{"formula": "C7H14INaO6", "sg": "C2221, no. 20", "xc": "r2SCAN+rVV10", "mean electron effective mass [electron masses]": 1.30}
{"formula": "SiPN3", "sg": "P21, no. 4", "xc": "r2SCAN", "mean electron effective mass [electron masses]": 0.66}
{"formula": "FrBe4As3", "sg": "P4/mmm, no. 123", "xc": "r2SCAN", "mean electron effective mass [electron masses]": 0.37}
{"formula": "CuMnIrO6", "sg": "C2/c, no. 15", "xc": "r2SCAN+U", "mean electron effective mass [electron masses]": 2.20}
{"formula": "RbTlB2Br8", "sg": "R-3", "xc": "r2SCAN+rVV10", "mean electron effective mass [electron masses]": 1.60}
{"formula": "Zn4TeSe3", "sg": "P-43m, no. 215", "xc": "r2SCAN+rVV10", "mean electron effective mass [electron masses]": 0.14}
{"formula": "CsHBrF", "sg": "Pm, no. 6", "xc": "r2SCAN+rVV10", "mean electron effective mass [electron masses]": 0.39}
{"formula": "TlOs(PO4)2", "sg": "P-3, no. 147", "xc": "r2SCAN", "mean electron effective mass [electron masses]": 4.00}
{"formula": "RbLiPuS3", "sg": "P21/m, no. 11", "xc": "r2SCAN+rVV10", "mean electron effective mass [electron masses]": 14.00}
{"formula": "Th2H2Se3", "sg": "Immm", "xc": "r2SCAN", "mean electron effective mass [electron masses]": 1.00}
{"formula": "BaIn2Se4", "sg": "Fddd", "xc": "r2SCAN+rVV10", "mean electron effective mass [electron masses]": 0.26}
{"formula": "Ba2Zn2O2TeSe", "sg": "P3m1, no. 156", "xc": "r2SCAN", "mean electron effective mass [electron masses]": 0.26}